Simulation summary

Q: What does DFT-r2SCAN give for YCo3C (Pm-3m)?
A: The Curie temperature is 609 K, the mean field temperature is 740 K, the Curie Weiss temperature is 740 K and the magnon bandwidth is 443 meV.